First-principles data

## UFe2Ge2 (I4/mmm, no. 139)
r²SCAN results
average partial charge on uranium by Bader partitioning: 1.48 e
average partial charge on iron by Bader partitioning: 0.14 e
average partial charge on germanium by Bader partitioning: -0.87 e

## EuAsO2I (P21/m, no. 11)
r²SCAN results
average partial charge on europium by Bader partitioning: 1.58 e
average partial charge on arsenic by Bader partitioning: 1.69 e
average partial charge on oxygen by Bader partitioning: -1.28 e
average partial charge on iodine by Bader partitioning: -0.72 e

## TiCo6Si6 (P6/mmm, no. 191)
r²SCAN results
average partial charge on titanium by Bader partitioning: 1.43 e
average partial charge on cobalt by Bader partitioning: -0.48 e
average partial charge on silicon by Bader partitioning: 0.24 e

## La2Rh3Ge (R-3m, no. 166)
r²SCAN results
average partial charge on lanthanum by Bader partitioning: 1.32 e
average partial charge on rhodium by Bader partitioning: -0.81 e
average partial charge on germanium by Bader partitioning: -0.23 e

## Rb2(NH3)2C2 (C2/m, no. 12)
r²SCAN results
average partial charge on rubidium by Bader partitioning: 0.85 e
average partial charge on carbon by Bader partitioning: -0.75 e
average partial charge on nitrogen by Bader partitioning: -1.28 e
average partial charge on hydrogen by Bader partitioning: 0.39 e

## Ti2Pt9Ge (P4/mmm, no. 123)
r²SCAN results
average partial charge on titanium by Bader partitioning: 1.71 e
average partial charge on platinum by Bader partitioning: -0.46 e
average partial charge on germanium by Bader partitioning: 0.73 e

## CrMn3Ni12 (P4/mmm, no. 123)
r²SCAN results
average partial charge on chromium by Bader partitioning: 0.85 e
average partial charge on manganese by Bader partitioning: 0.68 e
average partial charge on nickel by Bader partitioning: -0.24 e

## C8H4N8 (P21, no. 4)
r2SCAN+rVV10 results
average partial charge on carbon by Bader partitioning: 0.26 e
average partial charge on hydrogen by Bader partitioning: 0.10 e
average partial charge on nitrogen by Bader partitioning: -0.31 e